DFT results

WN (P6$_3$/mmc)
functional: PBEsol
calculated bandgap energy: 0.00 eV